DFT results

| Compound | Case | Theory | Remark | Ti 2p3/2 binding energy (referenced to the Fermi level, calibrated to one measured line) [eV] |
|---|---|---|---|---|
| clean TiN(100) slab | surface Ti atom (bonded to H and 5 N; 0.1 Å above the adsorbate-free surface's top heavy atom) beside reacted EtCOOH (split into C3H5O2 (on Ti) and H (on Ti)), at a coverage of 0.86/nm² | r²SCAN ΔSCF on r²SCAN+rVV10 geometries | its lab check passed, but had no case like this; its calibration, in a metal, may not carry over; other products may be lower | 455.03 |
| pristine (001) facet of C54-type TiSi2 | surface Ti atom (bonded to H and 7 Si, and to Si of the adsorbate; level with the adsorbate-free surface's top heavy atom) beside reacted Si2H6 (split into 2 × SiH3 (on Si and Ti)), at a coverage of 0.64/nm² | RPBE ΔSCF on r²SCAN+rVV10 geometries | its lab check passed, but had no case like this; the thin slab distorts; the surface is metastable, as it has a lower form; its calibration, in a metal, may not carry over; other products may be lower | 453.91 |